First-principles data

the reaction CH2CHCHCHCHCHCC* + O* → CHCHCHCHCHCHCC* + OH* on Cu(111) | harmonic transition-state theory on r2SCAN+rVV10//rev-vdW-DF2 (remark: the same calculation in rev-vdW-DF2 missed its lab check on barriers) | log10 of the forward rate constant in s⁻¹ (200 °C, per site at unit coverages) 5.7 | log10 of the forward rate constant in s⁻¹ (300 °C, per site at unit coverages) 6.9 | log10 of the forward rate constant in s⁻¹ (400 °C, per site at unit coverages) 7.8 | log10 of the backward rate constant in s⁻¹ (300 °C, per site at unit coverages) 4.8